Computed values

According to r2SCAN, interstitial C at a Σ11 (113)[1-10] symmetric tilt grain boundary in C1-structured CoSi₂ (ground-state solute position, one solute per 0.94 nm² of boundary) has a shortest C-Si distance from the solute of 1.88 Å, a shortest C-Co distance from the solute of 2.09 Å, a Bader charge on the C solute atom of -2.32 e and a Voronoi cell volume of the C solute of 10.6 Å^3.
At the r2SCAN level, an interstitial C solute at the [001] Σ5 (210) symmetric tilt grain boundary in C1 NiSi₂ (ground-state solute position, one solute per 1.30 nm² of boundary) shows a shortest C-Si distance from the solute of 1.83 Å, a shortest C-Ni distance from the solute of 1.99 Å, a Bader charge on the C solute atom of -2.46 e and a Voronoi cell volume of the C solute of 11.0 Å^3.
At the r2SCAN level, the (211) twin boundary of C11b WSi₂ with an interstitial C atom (ground-state solute position, one solute per 0.85 nm² of boundary) shows a shortest C-Si distance from the solute of 1.82 Å, a shortest C-W distance from the solute of 2.30 Å, a Bader charge on the C solute atom of -2.61 e and a Voronoi cell volume of the C solute of 10.3 Å^3.